{"compound": "CsRb2I3 (cesium rubidium iodide)", "space_group": "P-3m1, trigonal", "method": "DFT-LDA", "lowest optical phonon at the zone centre (negative if imaginary) [cm⁻¹]": 46.25}
{"compound": "InSiS3", "space_group": "P-31m", "system": "+1% biaxial strain in the (0001) plane", "method": "PET-MAD-S 1.6+D3(BJ) (machine-learned potential)", "lowest optical phonon at the zone centre (negative if imaginary) [cm⁻¹]": 58.72}
{"compound": "ScSbFe2O6", "space_group": "R3", "method": "r2SCAN meta-GGA", "remark": "not the ground state", "lowest optical phonon at the zone centre (negative if imaginary) [cm⁻¹]": -809.9}
{"compound": "intermetallic Nb2Ta", "space_group": "C2/m, monoclinic", "system": "under uniaxial strain of +1% in the [100] direction", "method": "r2SCAN meta-GGA", "lowest optical phonon at the zone centre (negative if imaginary) [cm⁻¹]": 146.1}